Q: What does r2SCAN give for HfSr<sub>2</sub>GeO<sub>6</sub> (P4/mmm)?
A: The 2p-projected electron count per O site in the occupied bands is 5.1 and the band center ε_2p − E<sub>VBM</sub> of occupied O states is -2.14 eV.

Task: estimate the r2SCAN result for Ag<sub>2</sub>S<sub>2</sub>O<sub>7</sub> (P-1).
Answer: conduction-band effective mass 0.51 m_0